Calculated properties

HSE06 run on Cu2HgSnS2Se2 (space group P1, No. 1), at 4 GPa finished: calculated bandgap energy = 0.54 eV